Simulation summary

Compound  Symmetry  Method  Fe 3d PDOS per atom integrated over occupied states  DOS-weighted average of E − EF over occupied Fe 3d states [eV]  Ni 3d PDOS per atom integrated over occupied states  DOS-weighted average of E − EF over occupied Ni 3d states [eV]  Ir 5d PDOS per atom integrated over occupied states  DOS-weighted average of E − EF over occupied Ir 5d states [eV]
Fe₅NiIr₄  P4/mmm  DFT-r2SCAN  6.5  -3.85  8.9  -2.02  8.1  -3.43